According to PBEsol, the ScNa3Br6(0001) surface (space group P-31c) (12.9 Å slab) has an EA of 4.0 eV.
At the r2SCAN level, the hexagonal LaBr3(0001) surface (20.0 Å slab) shows an EA of 3.5 eV.
At the r²SCAN+SOC level, the PbCs2F2Cl2(1 0 0) surface (space group I4/mmm) (9.7 Å slab) shows an EA of 1.9 eV.
At the HSE06 level, the RuLaAsO(1 0 0) surface (space group P4/nmm) (4.1 Å slab) shows an EA of 3.8 eV.
At the r2SCAN level, the (101) surface of ScCuOS (space group P4/nmm) (9.9 Å film) shows an EA of 3.0 eV.
According to PBEsol, the SnCd2Cs2Te4(0 1 0) surface (space group C2/m) (4.6 Å slab) has an EA of 2.8 eV.
At the PBEsol level, the MoCs2OCl5(1 0 0) surface (space group I4mm) (14.3 Å slab) shows an EA of 4.8 eV.
According to r²SCAN+rVV10, a freestanding sheet of SnZrSe4 (space group Imm2) (1 ML) (remark: doubtful) has an EA of 4.6 eV.
According to PBEsol, the AuK5Cl4(0 1 0) surface (space group C2/m) (8.9 Å slab) has an EA of 1.5 eV.
According to LDA, the (110) surface of Ba4AsSe2 (space group Cmcm) (8.7 Å film) has an EA of 0.8 eV.
At the HISS level, the Hg2Cd3S4Se(1 0 0) surface (space group I-4m2) (4.2 Å slab) shows an EA of 3.7 eV.
According to PBEsol, the Pd3K2Te4(0 0 1) surface (space group Fmmm) (6.7 Å slab) has an EA of 2.9 eV.
At the HLE17 level, the (100) surface of Si2GeSn (space group Ama2) (10.0 Å film, hydrogen-capped) shows an EA of 4.7 eV.
According to N12, the Zn3Cd2S4Se(1 0 0) surface (space group I-4m2) (5.9 Å slab) has an EA of 3.5 eV.
At the PBEsol level, the BeCN2(1 0 0) surface (space group I-4m2) (8.9 Å slab) shows an EA of 2.3 eV.
According to r²SCAN+D3(BJ), the ZnAg2CaF8(0 1 0) surface (space group C2/m) (6.9 Å slab) has an EA of 7.9 eV.
According to r2SCAN, neutral V(Se) (6-fold site) in a sheet of Al2Mg2S2Se3 (simulation box of 36 atoms) has an EA of 2.9 eV.
At the r²SCAN+rVV10 level, a freestanding sheet of TiZr3S8 (space group R-3m) (2L) shows an EA of 5.7 eV.
According to HSE06, the Hg3CdMgS5(11-20) surface (space group R3m) (6.2 Å slab) has an EA of 4.0 eV.
According to HSE03, a (110) slab of RaTe (film thickness ~13 Å) has an EA of 2.2 eV.
At the r²SCAN+D4 level, the ZnNaKO2(0 1 0) surface (space group C2/c) (9.6 Å slab) shows an EA of 0.9 eV.
At the SG4 level, the (11-20) surface of Y2SSeH2 (space group P-3m1) (7.5 Å film) shows an EA of 3.1 eV.
According to HISS, the Al4InN5(1 0 0) surface (space group I-4) (3.5 Å slab) has an EA of 4.8 eV.
According to HSEsol+SOC, the (110) surface of Pb6S5Te (space group P2/m) (3.7 Å film) has an EA of 3.9 eV.